Computed values

Task: estimate the hybrid DFT (HSE06) result for Au2 F8 Si1 (space group P-1).
Answer: computed Eg 2.90 eV